Task: estimate the CCSD(T)//ωB97X-D3(BJ) result for the gas-phase dissociative electron attachment e⁻ + PtO2 → PtO + O⁻ (remark: not checked against measurements; some of this molecule's thresholds have a large triples correction).
Answer: reaction threshold energy from thermochemistry at 0 K 3.80 eV

Q: What does LDA give for anti-aligned bilayer PtS2 under interlayer sliding (initial stacking AbC AcB, final stacking AbC BaC) (vertical pressure P_z = 4 GPa, site labels in bottom-up order, uppercase anions) (remark: not checked against measurements)?
A: The line energy of a shear domain wall in the Frenkel-Kontorova model is 1.444 eV/nm, the tensile domain-wall energy per unit length in the FK model is 2.401 eV/nm and the tensile domain wall width (Frenkel-Kontorova model) is 3.18 nm.

Task: estimate the optB88-vdW//rev-vdW-DF2 result for the reaction Cu(hfac)2(g) + 2 Al(C2H5)3(g) → CuAl2(s) + 3/2 CF3CHCHC(CF3)O(g) + 6 C2H4(g) + HCHO(g) + 3/2 CO(g) + 3 HF(g) (hfac: hexafluoroacetylacetonate) (remark: this method missed its lab check, putting depositions too far uphill).
Answer: reaction energy (electronic) 5.33 eV, Gibbs reaction energy at 200 °C, all gases at 1 bar each -2.50 eV, Gibbs reaction energy at 300 °C, all gases at 1 bar each -3.98 eV and Gibbs reaction energy at 400 °C, all gases at 1 bar each -5.46 eV

Q: What does RPBE ΔSCF on r2SCAN+rVV10 geometries give for a Si atom (bonded to 2 F, and to Co and Si of the surface) of intact adsorbed SiF2 on CoSi2(111) without adsorbates, its outer trilayer consisting of one Co plane between two Si planes (adsorption density 0.91 nm⁻²) (remark: its lab check passed, but had no case like this)?
A: The Si 2p3/2 BE (vs. E_F, one-point calibration to experiment) is 101.09 eV and the Si 2p3/2 core-level shift with respect to the substrate line is 1.60 eV.

Task: estimate the scalar-relativistic r2SCAN result for an isolated pair of neutral Ni and Y atoms (lowest electronic state found, relative to the separate atoms) (remark: not checked against measurements).
Answer: interaction energy at a separation of 0.25 Å 11062.7 eV, interaction energy at a separation of 0.3 Å 7197.6 eV, interaction energy at a separation of 0.35 Å 4788.2 eV, interaction energy at a separation of 0.4 Å 3336.7 eV, interaction energy at a separation of 0.45 Å 2387.2 eV and interaction energy at a separation of 0.5 Å 1738.4 eV

Task: estimate the optB88-vdW//rev-vdW-DF2 result for an adlayer of CN on Si-terminated HfSi(210) (axes b < c < a) (1.07 nm² cell) (remark: not checked against measurements; the surface itself rearranges; at best metastable in rev-vdW-DF2).
Answer: mean formation energy per adsorbate at 9.4 per nm², referenced to CH4(g), NH3(g) and H2(g) 2.45 eV

Q: What does B2GP-PLYP-D3(BJ)//ωB97X-D3(BJ) give for the gas-phase ion-pair formation e⁻ + SiH3(NCO) → SiH3⁺ + NCO⁻ + e⁻ (remark: not checked against measurements)?
A: The reaction threshold energy from thermochemistry at 0 K is 9.48 eV.

Task: estimate the harmonic transition-state theory on rev-vdW-DF2 result for the elementary step CH_ads → C_ads + H_ads at the Si-terminated Mo5Si3(110) surface (remark: this method missed its lab check on barriers).
Answer: log10 k_f(200 °C) in s⁻¹ -2.2, log10 k_f(300 °C) in s⁻¹ 0.5, log10 k_f(400 °C) in s⁻¹ 2.3 and lg(k_rev/s⁻¹) at 300 °C, site-normalised, unit coverages 5.6

Q: What does r2SCAN+rVV10//rev-vdW-DF2 give for cyclo[CH2CH2CH2CHCHCH]/RuAl(100) adsorption system (Al-terminated surface) (remark: the same calculation in rev-vdW-DF2 missed its lab check)?
A: The formation energy w.r.t. CH4(g) + H2(g) is 5.28 eV.

Q: What does transition-state theory on optB88-vdW//r2SCAN+rVV10 give for bis(ethylbenzene)molybdenum adsorbed on a full inhibitor layer of butanal (bound by butanal → C4H7O* + ½ H2; 5.6 per nm²), less one molecule per cell, on bare TiN(100) (1.78 nm² cell) (remark: not checked against measurements; with estimated vibrations)?
A: The activation energy of non-dissociative desorption at 250 °C (Arrhenius) is 1.04 eV, the log10(k_des/s⁻¹) for molecular desorption at 150 °C is 6.0, the log10(k_des/s⁻¹) for molecular desorption at 250 °C is 8.4 and the log10(k_des/s⁻¹) for molecular desorption at 350 °C is 10.0.

Task: estimate the GGA-PBEsol result for a Li substitutional on In (Li_In) in ZnInGaO4 [R3m] (ordered model, q = -2) (remark: rough, as an atom is too loosely held to be harmonic).
Answer: stretching force constant between lithium and each of its 3 nearest oxygen atoms -0.5 eV/Å² and bond-stretching force constant k between Li and its 4th through 6th closest O atoms -0.7 eV/Å²

Q: What does HSE give for a H substitutional on C (H_C) in B4C [Cm] (site 2a, first coordination shell 4 × B, average site–B distance 1.56 Å)?
A: The H–B nearest-neighbour bond length for charge +1 is 1.26 Å, the hydrogen displacement from the lattice site in the +1 charge state is 0.89 Å, the H–B nearest-neighbour bond length for charge 0 is 1.31 Å, the hydrogen displacement from the lattice site in the 0 charge state is 0.92 Å, the H–B nearest-neighbour bond length for charge -1 is 1.25 Å and the hydrogen displacement from the lattice site in the -1 charge state is 0.94 Å.

Task: estimate the transition-state theory on optB88-vdW//r2SCAN+rVV10 result for the reaction C4H4N* + H* → pyrrole at a full inhibitor layer of pyrrole (bound by pyrrole + OH* → C4H4N* + H2O; 3.3 per nm²) on amorphous HfO2 surface with an OH density of 6.7 nm⁻² (1.19 nm² periodic slab model) (remark: r2SCAN+rVV10 missed its lab check on layers' densities and losses; one patch of a glass that a learned potential made; the loss may only thin the layer).
Answer: log10(r_net / s⁻¹) per site at 150 °C, competing reactions neglected 5.8, log10(r_net / s⁻¹) per site at 250 °C, competing reactions neglected 7.8, log10(r_net / s⁻¹) per site at 350 °C, competing reactions neglected 9.1 and log10(r_net / s⁻¹) per site at 450 °C, competing reactions neglected 9.8

Task: estimate the RPBE result for one Pd atom adsorbed on the (0001) face of Ru whose fcc hollows are saturated with H (adsorbate–surface reactions permitted) (remark: the same calculation in r2SCAN+rVV10 missed its lab check; it reacts with the surface, and a lower structure may well be missing).
Answer: E_bind vs. free atom (> 0 if bound) 2.36 eV

Task: estimate the r2SCAN + transition-state theory with r2SCAN vibrations result for the Al adatom on fcc Al(210) (ideal cut) (remark: this method missed its lab check; this ideal face wouldn't be stable in equilibrium).
Answer: log10[D_d (cm²/s)] along [001] at T = 300 °C -7.3

Q: What does GGA-PBEsol give for randomly placed Al vacancies in Al3V [I4/mmm] (D022 structure, 6.2 per 100 lattice sites, or 8% of the Al sites, begun with parallel moments) (remark: some moments ended antiparallel, which may not be the lowest order; a cell changed shape, which a film might not allow)?
A: The mean absolute value of the on-site magnetic moments m_i is 0.07 Bohr magnetons and the max. abs. site magnetic moment is 1.50 Bohr magnetons.

Task: estimate the HISS result for H_i near the Si3N4/GaN interface, both polar faces of GaN (0.0 Å into the amorphous Si3N4 from interface 2, the N face, (000-1), of GaN against Si3N4, bonded to 1 N at charge +1, bonded to 1 N at charge -1) (remark: one site in one model; shallow levels aren't counted; the defect moves or rebonds away from this site; the H stays a proton, with its electrons on the stack's own atoms).
Answer: stable charge state q at E_F = E_V (GaN) 1 e and equilibrium charge state with E_F at the conduction band edge of GaN -1 e

Task: estimate the dielectric-dependent r2SCAN hybrid on r2SCAN geometries result for interstitial Cu at the perfect screw dislocation in Ge [Fd-3m] (Burgers vector 1/2⟨110⟩, line along ⟨110⟩, core structure: glide set, reconstructed with a double period, one defect per 16.1 Å of line) (remark: the same calculation in r2SCAN missed its lab check in Si; the clean core has a lower form, which was corrected for; an electronic state is unsure).
Answer: dislocation binding energy of the defect with charge +1, positive if attractive 0.58 eV

Task: estimate the ωB97M(2)//PBE0-D3(BJ) result for the gas-phase reaction [Ta(OMe)5]2 → 2 Ta(OMe)5 (remark: not checked against measurements).
Answer: dissociation enthalpy at 298 K 168.6 kJ mol⁻¹

Task: estimate the r2SCAN on r2SCAN+rVV10 geometries result for wurtzite AlN with Mg replacing Al at the 180° domain wall on (11-20) (armchair IDB, q = -1, 1 defect per 107 Å² of wall, rigid planar wall motion) (remark: not checked against measurements; uncorrected for its images' field, which can attract the wall).
Answer: E_a for the wall step through the defect, easier direction 1.944 eV, energy barrier for the domain wall to step through the defect in the harder direction 1.944 eV, largest overall uphill energy for the domain wall to get past the defect, easier of the two directions 2.095 eV and overall migration barrier of the domain wall past the defect in the harder direction 2.095 eV

Q: What does rev-vdW-DF2 give for WOF4* + SiH3* → WOF3* + SiH3F* on W(110) (remark: this method missed its lab check)?
A: The E_act vs. separately adsorbed reactants is 0.55 eV.

Task: estimate the rev-vdW-DF2 result for the band of the umbrella of CH3 bonded to Si (3 modes per cell) at the reacting site after the step SiMe3Cl → SiMe3* + Cl* on bare Si(100), with buckled dimers (p(2×2)) (1.2 nm² cell) (remark: not checked against measurements; the product may have lower forms).
Answer: IR band intensity per simulation cell (electric field along the surface normal) 6.1 km/mol

Q: What does r2SCAN-D4//PBE0-D3(BJ) give for the gas-phase reaction Zr(NMe2)3(NiPr2) → Zr(NHiPr)(NMe2)3 + propene (remark: not checked against measurements)?
A: The ΔH_rxn at 298 K is 73.7 kJ mol⁻¹.

Q: What does HSE06 on r2SCAN geometries give for an O atom (bonded to 2 In and 1 Ga at 1.87 to 2.20 Å) in a-In–Ga–Zn–O with cation ratio In:Ga:Zn = 2:1:1 (defect-free, melt-quenched sample 2) (remark: such values missed their lab check; a learned potential made the glass)?
A: The ¹⁷O quadrupolar coupling constant C_Q is 4.65 MHz.